DFT results

With SG4, we obtain for CaY<sub>2</sub>Cu<sub>6</sub> [P6/mmm] a density of states within about 0.2 eV of the Fermi level of 0.548 states/eV per atom.
Calculations on a (10-11) thin film of vanadium diboride (about 8 Å thick, with Ta for the outermost V) with rVV10 yield a density of states within about 0.2 eV of the Fermi level of 0.308 states/eV per atom.
With hybrid DFT (HSE06), we obtain for ScPd<sub>2</sub>In<sub>7</sub> (100) [I4/mmm] (4.5 Å film) a density of states within about 0.2 eV of the Fermi level of 0.550 states/eV per atom.
With DFT-PBEsol, we obtain for BaIr4Si4 [I4/m] a density of states within about 0.2 eV of the Fermi level of 0.327 states/eV per atom, a shear modulus (Hill average) of 60.52 GPa, a Young's modulus (Hill average) of 162.7 GPa, an elastic constant C11 of 229.5 GPa, an elastic constant C12 of 149.3 GPa and an elastic constant C13 of 137.9 GPa.